Simulation summary

When H atoms dispersed at random in the lattice interstices of MoSi2 (I4/mmm, #139) (5.8 for every 100 atomic sites of the perfect crystal) is calculated with DFT-PBEsol, the root-mean-square displacement of the atoms from their lattice sites is 0.06 Å, the largest principal strain against the perfect crystal at equal volume (in any cell, uncertain by up to 2 points) is 0.2 %, the mean number of Si neighbors of an interstitial is 2 and the mean number of Mo neighbors of an interstitial is 2.

We ran rev-vdW-DF2 on cyclo[CH2CH2CH2CHCH] adsorbed on Si/Ti-terminated C54-TiSi2(131) (axes a < b < c) (remark: this method missed its lab check) and found that its adsorption energy (negative if bound) is -1.27 eV and its formation energy (against CH4(g) and H2(g)) is 3.54 eV.

We ran optB88-vdW//rev-vdW-DF2 on the reaction Ni(Cp)* → Ni(cyclo[CCHCHCHCH])* + H* on Al/Ni-terminated NiAl(110) precovered with 1.8 Ni(Cp) per nm² (surface cell area 1.64 nm²) (remark: the same calculation in rev-vdW-DF2 missed its lab check on clean surfaces' barriers; the clean surface's cell may differ in width) and found that its energy of the transition state less that on the clean surface, both relative to the gas is 0.02 eV.

When an O atom (neighbours Ga at 1.84 Å (which has 4 O), Zn at 1.88 Å (3 O), In at 2.15 Å (5 O); 2.98 Å from the defect) at an O vacancy (charge +2; the missing O was bonded to 1 In, 1 Ga and 1 Zn; nearest metals In at 2.2 Å, Zn at 2.2 Å, Ga at 2.8 Å, Zn at 3.1 Å and In at 3.5 Å) in low-density a-InGaZnO4 model with ρ = 5.24 g·cm⁻³ is calculated with LAK on r2SCAN geometries (remark: such values missed their lab check; a learned potential made the glass; includes a lasting rearrangement of the glass), the quadrupole coupling C_Q of ¹⁷O is 5.37 MHz and the field-gradient asymmetry η is 0.28.

We ran optB88-vdW//r2SCAN+rVV10 on the reaction O-[C3H9Si]* + CoCp2 → O-Co(C5H5)* + [C3H9Si]C5H5 (CoCp2 = bis(cyclopentadienyl)cobalt) at a full inhibitor layer of (dimethylamino)trimethylsilane (bound by SiMe3(NMe2) + H* → SiC3H9* + C2H7N; 0.7 per nm²) on methyl-terminated amorphous SiO2 with residual OH (2.8 Si-CH3 and 1.4 OH per nm²), a model of SiOCH (1.45 nm² supercell) (remark: not checked against measurements; a higher saddle may lie on the way; from a constrained structure, not a true saddle; one patch of a glass that a learned potential made; the slab may have a lower form) and found that its transition-state energy (relative to the separated reactants) is 1.98 eV and its activation barrier (from the adsorbed state) is 2.75 eV.

When the gas-phase electron-impact dissociative ionization e + C2N2 → NCC⁺ + N + 2e (parent molecule: cyanogen) is calculated with CCSD(T)//ωB97X-D3(BJ), the thermochemical threshold energy at 0 K is 19.30 eV.

When the reaction GaCl3* + pyridine(g) → GaCl3(py)* (py = pyridine) at a top Ga atom (originally bonded to 3 O) on bare β-Ga2O3(010) (1.37 nm² cell) is calculated with ωB97M-V//r2SCAN+rVV10 (remark: not checked against measurements; a state may be metastable; the surface is metastable, as it has a lower form), the reaction energy of the ligand's uptake is -0.95 eV.

When the reaction CH3C(CH2)CH2* → CH3C(CH)CH2* + H* on Al/Sc-terminated Al3Sc(111) is calculated with r2SCAN+rVV10//rev-vdW-DF2 (remark: the same calculation in rev-vdW-DF2 missed its lab check), the activation barrier from the adsorbed reactant is 0.86 eV.

We ran DFT-HSE06 on tetragonal (P42/nmc) HfO2 with Yb on 18.8% of the cation sites and compensating vacancies on 4.69% of the O sites (stress-free, one quasi-random Hf26Yb6O61 cell) (remark: not checked against measurements; the tetragonal cell is distorted, and is tetragonal only on average; nearer to cubic than to tetragonal; 4f levels left out) and found that its calculated band gap (counting any defect levels) is 5.9 eV.

When gaseous Fe(iPr-amd) (name: (N,N'-diisopropylacetamidinato)iron) is calculated with binary-encounter-Bethe (BEB) theory on Hartree-Fock orbitals with an ωB97M-V threshold (remark: not checked against measurements; Hartree-Fock's electronic state may differ from DFT's; a ground state's spin is unsure), the electron-impact ionization rate coefficient (Maxwellian electrons, kT = 2 eV) is 2e-15 m³/s, the electron-impact ionization rate coefficient (Maxwellian electrons, kT = 3 eV) is 9.1e-15 m³/s, the electron-impact ionization rate coefficient (Maxwellian electrons, kT = 5 eV) is 4.2e-14 m³/s and the electron-impact ionization rate coefficient (Maxwellian electrons, kT = 10 eV) is 1.9e-13 m³/s.

We ran RPBE//r2SCAN+rVV10 on the removal of one surface atom as AlO(g) on O-covered RuAl(110) at a coverage of 12.0 O atoms/nm², starting from the clean surface (1.00 nm² surface cell) (remark: not checked against measurements; a rebuilt layer, which a real surface needn't reach; an upper bound; r2SCAN+rVV10's magnetism here may be an artefact; this coverage is unstable against its neighbours, or a lower structure was missed) and found that its removal energy (at the easiest site found, with any ligands taken from the surface) is 6.94 eV.

We ran ωB97X-D3(BJ) on the reactant complex of the gas-phase reaction Hf(CH3)2Cp2 + Si(OH)(CH3)(OSiH3)2 → Hf(OSi(CH3)(OSiH3)2)(CH3)2Cp + CpH (singlet; second reactant: a molecular model of a silanol beside a methyl; surface modeled: a low-k organosilicate) and found that its H-C distance (bond that the reaction forms) is 2.96 Å and its H-C Mayer bond order (bond that the reaction forms) is 0.00.

When the reaction PH3(g) → PH2* + H* (dissociative adsorption) at neighbouring atoms of two dimers in one row (bare Si and bare Si) on bare Si(001)-2×1 surface (2.36 nm² surface cell) is calculated with r2SCAN+rVV10 (remark: this method missed its lab check on barriers; the path was followed in a higher electronic state), the activation barrier (from the adsorbed state) is 0.43 eV, the transition-state energy (relative to the separated reactants) is -0.87 eV and the reverse barrier is 1.39 eV.

We ran DFT-PBEsol on W/W(211), single adatom and found that its distance to the nearest W atom (at its lowest site) is 2.42 Å, its height above the clean surface's outermost atom (at its lowest site) is 1.09 Å, its Bader charge (at its lowest site) is -0.19 e and its magnitude of its Hirshfeld spin moment (at its lowest site) is 0.00 μB.

When the reaction Ir(hfac)(CO)2* + O* → Ir(CO)2* + CF3C(O)2CHC(CF3)O* on Ir(211) (hfac: hexafluoroacetylacetonate) is calculated with r2SCAN+rVV10//rev-vdW-DF2 (remark: this method puts whole depositions too far uphill), the reaction energy (each species adsorbed separately) is 0.25 eV.

When Si(NH2)3–N(CH3)2 + H2O (aqueous Si–N cleavage assisted by H3PO4, SiCN cluster model) (microsolvated by 3 extra waters, 1 mol/L etchant, associative route) is calculated with ωB97M-V/C-PCM//B3LYP-D4 (remark: this method missed its lab check), the Gibbs energy of the reactant complex relative to the separated reactants (25 °C) is -20.7 kJ/mol, the Gibbs energy of the first transition state relative to the separated reactants (Si-O forms and H transfer, 25 °C) is 13.9 kJ/mol, the Gibbs energy of the first intermediate relative to the separated reactants (adduct, 25 °C) is -70.6 kJ/mol, the Gibbs energy of the second transition state relative to the separated reactants (2 H transfers, 25 °C) is -33.3 kJ/mol, the Gibbs energy of the second intermediate relative to the separated reactants (adduct, 25 °C) is -51.0 kJ/mol and the Gibbs energy of the third transition state relative to the separated reactants (Si-O forms and H transfer, 25 °C) is -3.5 kJ/mol.